Simulation summary

Within DFT-PBE, Ag₅Cl₂PS₄ (Amm2) is found to have a theoretical smallest valence-to-conduction band gap at the same k-point of 1.706 eV. Within DFT-PBEsol, GeSi₃ (Pmn2₁) (-1.5% equibiaxial strain in (010)) is found to have a d_max from Ge to its first coordination shell of 2.392 Å and an out-of-plane strain normal to (010) of 0.818 %. CdSSeZn (P3m1) was studied in DFT (LDA), where its mean atomic volume equals 22.6 Å^3/atom. Within DFT-PBE, O₂Sn (R32) is found to have a theoretical band-gap energy of 2.03 eV. In the lab, O2Sn (phase not stated) shows a band gap of 3.5 eV (approximate value, undoped n-type). Within DFT-PBE, TaAs (Fm-3m) is found to have a crystallographic density Dx of 11.61 g cm⁻³, a mean nearest-neighbour (NN) spacing of 2.635 Å, an a-axis lattice constant of 5.270 Å and a smallest separation between any tantalum atom and another atom of 2.635 Å. Within PET-MAD-S 1.6 (machine-learned potential), AlB4N5 (R3m) (+1% biaxial strain in the (10-10) plane) is found to have a strain energy per atom of 3.464 meV per atom and a mean in-plane stress (negative in compression) of 7.948 GPa. AgGa₂Li (Fm3̄m) (in the unit cell of LiPdGa₂) was studied in vdW-DF2, where its min. optical phonon freq. at Γ (imag. as negative) equals 124.6 1/cm. BaHgAsF (P4/nmm) was studied in DFT-PBEsol, where its min. optical phonon freq. at Γ (imag. as negative) equals 43.68 1/cm.